At the r²SCAN level, an O atom (bonded to 2 Ga and 1 Zn; 3.97 Å from the defect) at an O vacancy holding two H (charge 0; as two H on metals; the missing O was bonded to 3 Ga; nearest metals Ga at 1.7 Å, Ga at 1.9 Å, Ga at 2.0 Å, Ga at 3.2 Å and Zn at 3.2 Å) in amorphous Ga-Zn mixed oxide with a molar Ga-to-Zn ratio of 5:1 (remark: not checked against measurements; a learned potential made the glass; includes a lasting rearrangement of the glass; with the core hole its sign may differ) shows an initial-state chemical shift of the O 1s binding energy from its mean in the defect-free film of 0.02 eV and a change in the atom's initial-state O 1s binding energy on introducing the defect of -0.14 eV. At the r²SCAN level, an O atom (bonded to 2 In and 2 Zn; 2.61 Å from the defect) at an O vacancy holding two H (charge +2; as one H on metal and a hydroxyl; the missing O was bonded to 3 In and 1 Zn; nearest metals In at 2.1 Å, In at 2.1 Å, Zn at 2.5 Å, In at 2.6 Å and Zn at 3.2 Å) in amorphous mixed oxide of indium, gallium and zinc in the atomic proportions 2:1:3 (remark: not checked against measurements; a learned potential made the glass; without the cell's charged background, about 0.2 eV higher per unit of positive charge; with the core hole its sign may differ) shows an initial-state chemical shift of the O 1s binding energy from its mean in the defect-free film of 0.10 eV and a change in the atom's initial-state O 1s binding energy on introducing the defect of 0.35 eV. According to r²SCAN, an O vacancy (charge 0) in amorphous mixed oxide of indium, gallium and zinc in the atomic proportions 3:2:1 (remark: not checked against measurements; a learned potential made the glass; with the core hole its sign may differ; some sites may ionize in a larger cell; some sites aren't minima in HSE06; some sites include a lasting rearrangement of the glass) has an initial-state O 1s binding energy shift (averaged over O atoms within 4 Å of the defect, relative to the same atoms in the defect-free structure, mean of 32 sites) of 0.03 eV, a defect-induced change in the average initial-state 1s binding energy of the same oxygen atoms within 4 Å of the defect (minimum across 32 sites) of -0.10 eV, an initial-state ΔE_B(O 1s) (mean for the defect's O neighbors within 4 Å, referenced to the same atoms in the defect-free cell, highest of 32 sites) of 0.27 eV and an initial-state O 1s ΔBE scatter (1σ) among 32 sites, each averaged over O within 4 Å of the defect, relative to the same atoms without the defect of 0.09 eV. At the r²SCAN level, an O atom (bonded to 2 Ga and 2 Zn; to 1 Ga and 2 Zn without the defect; 3.67 Å from the defect) at interstitial H (charge -1; as a hydroxyl; nearest metals Ga at 2.3 Å, Zn at 2.4 Å, Ga at 2.5 Å, Ga at 2.5 Å and Zn at 2.7 Å) in amorphous Ga-Zn mixed oxide with a molar Ga-to-Zn ratio of 2:1 (remark: not checked against measurements; a learned potential made the glass; metals trap two of the electrons; includes a lasting rearrangement of the glass; without the cell's charged background, about 0.2 eV higher per unit of positive charge; with the core hole its sign may differ) shows an initial-state chemical shift of the O 1s binding energy from its mean in the defect-free film of -0.54 eV and a change in the atom's initial-state O 1s binding energy on introducing the defect of 0.29 eV. At the r²SCAN level, an O atom (of a hydroxyl; neighbours In at 2.29 Å (which has 6 O), In at 2.38 Å (5 O), In at 2.41 Å (6 O); H at 0.983 Å; 0.98 Å from the defect) at interstitial H (charge -1; as a hydroxyl; nearest metals Ga at 2.3 Å, In at 2.8 Å, In at 2.8 Å, In at 2.9 Å and Ga at 2.9 Å) in amorphous mixed oxide of indium, gallium and zinc in the atomic proportions 2:3:1 (remark: not checked against measurements; a learned potential made the glass; metals trap two of the electrons, and in HSE06 such forms are almost never as stable as charge +1; includes a lasting rearrangement of the glass; without the cell's charged background, about 0.2 eV higher per unit of positive charge; with the core hole its sign may differ) shows an initial-state chemical shift of the O 1s binding energy from its mean in the defect-free film of 0.35 eV and a change in the atom's initial-state O 1s binding energy on introducing the defect of 0.04 eV. At the r²SCAN level, an O atom (bonded to 4 In; 3.47 Å from the defect) at an O vacancy holding one H (charge +1; as H on metal; the missing O was bonded to 2 In and 1 Zn; nearest metals Zn at 1.9 Å, In at 2.2 Å, In at 2.5 Å, Zn at 3.2 Å and In at 3.2 Å) in amorphous In-Zn oxide (In:Zn = 5:1) (remark: not checked against measurements; a learned potential made the glass; without the cell's charged background, about 0.2 eV higher per unit of positive charge; with the core hole its sign may differ) shows an initial-state chemical shift of the O 1s binding energy from its mean in the defect-free film of -0.22 eV and a change in the atom's initial-state O 1s binding energy on introducing the defect of 0.12 eV. According to r²SCAN, an O atom (bonded to 1 In and 2 Ga; 2.59 Å from the defect) at interstitial H (charge -1; as H on metal; nearest metals Ga at 1.6 Å, Ga at 1.8 Å, Ga at 2.8 Å, In at 3.0 Å and Ga at 3.2 Å) in amorphous mixed oxide of indium, gallium and zinc in the atomic proportions 1:2:1 (remark: not checked against measurements; a learned potential made the glass; usually not the lowest form at this charge; without the cell's charged background, about 0.2 eV higher per unit of positive charge; with the core hole its sign may differ) has an initial-state chemical shift of the O 1s binding energy from its mean in the defect-free film of -0.01 eV and a change in the atom's initial-state O 1s binding energy on introducing the defect of -0.05 eV. At the r²SCAN level, an O atom (bonded to 1 Ga and 2 Zn; 3.81 Å from the defect) at an O vacancy with one H 3.9 Å away (charge -1; as H on metal; the missing O was bonded to 3 Ga; the metals nearest to the vacant site are Ga at 1.3 Å, Ga at 1.5 Å, Zn at 1.8 Å, Zn at 3.2 Å and Zn at 3.3 Å) in amorphous Ga-Zn mixed oxide with a molar Ga-to-Zn ratio of 1:1 (remark: not checked against measurements; a learned potential made the glass; metals trap two of the electrons; without the cell's charged background, about 0.2 eV higher per unit of positive charge; with the core hole its sign may differ) shows an initial-state chemical shift of the O 1s binding energy from its mean in the defect-free film of -0.65 eV and a change in the atom's initial-state O 1s binding energy on introducing the defect of 0.09 eV. According to r²SCAN, an O atom (bonded to 1 Ga and 2 Zn; 3.78 Å from the defect) at interstitial H (charge +1; as a hydroxyl; nearest metals Zn at 2.5 Å, Ga at 2.7 Å, In at 2.8 Å, Zn at 3.0 Å and Zn at 3.1 Å) in amorphous In-Ga-Zn oxide (In:Ga:Zn = 1:3:6) (remark: not checked against measurements; a learned potential made the glass; without the cell's charged background, about 0.2 eV higher per unit of positive charge; with the core hole its sign may differ) has an initial-state chemical shift of the O 1s binding energy from its mean in the defect-free film of -0.40 eV and a change in the atom's initial-state O 1s binding energy on introducing the defect of -0.07 eV. At the r²SCAN level, an O atom (bonded to 4 Zn; 2.89 Å from the defect) at an O vacancy holding two H (charge +2; as one H on metal and a hydroxyl; the missing O was bonded to 1 Ga and 3 Zn; nearest metals Zn at 1.7 Å, Zn at 2.0 Å, Zn at 2.9 Å, Ga at 3.0 Å and Zn at 3.1 Å) in amorphous Ga-Zn mixed oxide with a molar Ga-to-Zn ratio of 1:2 (remark: not checked against measurements; a learned potential made the glass; includes a lasting rearrangement of the glass; without the cell's charged background, about 0.2 eV higher per unit of positive charge; with the core hole its sign may differ) shows an initial-state chemical shift of the O 1s binding energy from its mean in the defect-free film of 0.14 eV and a change in the atom's initial-state O 1s binding energy on introducing the defect of 0.14 eV. According to r²SCAN, an O atom (bonded to 3 In and 1 Zn; 3.54 Å from the defect) at an O vacancy with one H 2.0 Å away (charge -1; as H on metal; the missing O was bonded to 3 In; the metals nearest to the vacant site are In at 1.7 Å, In at 1.7 Å, In at 2.2 Å, Ga at 3.6 Å and Ga at 3.6 Å) in amorphous mixed oxide of indium, gallium and zinc in the atomic proportions 3:1:2 (remark: not checked against measurements; a learned potential made the glass; metals trap two of the electrons, and in HSE06 such forms are almost never as stable as charge +1; without the cell's charged background, about 0.2 eV higher per unit of positive charge; with the core hole its sign may differ) has an initial-state chemical shift of the O 1s binding energy from its mean in the defect-free film of -0.18 eV and a change in the atom's initial-state O 1s binding energy on introducing the defect of -0.11 eV. At the r²SCAN level, an O atom (bonded to 4 In; 3.24 Å from the defect) at an O vacancy (charge +2; the missing O was bonded to 4 In; nearest metals In at 2.2 Å, In at 2.4 Å, In at 2.5 Å, In at 2.7 Å and In at 3.6 Å) in amorphous In-Ga-Zn oxide (In:Ga:Zn = 4:1:1) (remark: not checked against measurements; a learned potential made the glass; without the cell's charged background, about 0.2 eV higher per unit of positive charge; with the core hole its sign may differ) shows an initial-state chemical shift of the O 1s binding energy from its mean in the defect-free film of 0.46 eV and a change in the atom's initial-state O 1s binding energy on introducing the defect of 0.15 eV.